Simulation summary

PBEsol run on orthorhombic Au3Pd3Sn2 (Pmm2), -2.4% equibiaxial strain in (001) finished: average DOS within approximately ±0.2 eV of the Fermi level = 0.416 states/eV per atom, strain-induced change in total energy = 5.545 meV/atom, mean in-plane stress (negative in compression) = -2.256 GPa